{"compound": "L10 CrPt", "method": "DFT (r2SCAN)", "mass per unit volume [g/cm^3]": 14.36, "energy relative to the most stable decomposition products [meV/atom]": -113, "cohesive energy [eV/atom]": 5.06, "density of states at the Fermi level [per eV per atom]": 0.55}
{"compound": "CuF6KNi", "space_group": "P4/nmm", "method": "the RPA on the spins' coupling (on r2SCAN+U's orbitals)", "RPA ferromagnetic stabilization energy [meV per magnetic atom]": -225}